| Formula | Symmetry | System | Method | Remark | E_form [eV atom⁻¹] |
|---|---|---|---|---|---|
| Sc₃SbSe₂Te₄ | Pm | - | r2SCAN+D3(BJ) | - | -1.2 |
| Bi₄Te₃ | R3̄m | - | rev-vdW-DF2 | - | -0.2 |
| WNb₂S₂Se₂Te₂ | P3m1 | - | rVV10 | - | -0.6 |
| AlB4Sb3As2 | R3m | - | DFT-PBEsol | - | 0.3 |
| NbFe₂Al | P4/mmm | - | TPSS | doubtful: it includes the strain energy of another functional's geometry | -0.3 |
| Cr₂RuPt | Pmmm | - | DFT (r2SCAN) | - | 0.1 |
| Co₃Pd | P6̄m2 | ferromagnetic order | DFT (r2SCAN) | doubtful: it includes the strain energy of another functional's geometry | 0.1 |
| TaAu₅ | P4/mmm | - | LAK | doubtful: it includes the strain energy of another functional's geometry | 0.0 |
| HgSnS | P3m1 | - | DFT (r2SCAN) | - | -0.2 |
| La₂Al₂Ge | Cmcm | - | MACE-MPA-0 (machine-learned potential) | - | -0.7 |
| Cu6Si2O7 | P2/c | - | SevenNet-0 (machine-learned potential) | - | -1.2 |
| Pt₅Ni₃ | I4̄m2 | - | MACE-MPA-0 (machine-learned potential) | - | -0.1 |
| Pt₃PdNi₄ | Pmm2 | - | DFT (r2SCAN) | - | 0.0 |
| SrY₂S₃ | P3̄m1 | ordered, space group P3m1, 33% unlike pairs | MACE-MPA-0 (machine-learned potential) | - | -2.0 |
| Ba₃TaO₆ | C2/m | - | DFT (r2SCAN) | - | -2.9 |
| Sr₂HfZrF₁₂ | C222 | - | PET-MAD-S 1.6 (machine-learned potential) | - | -4.2 |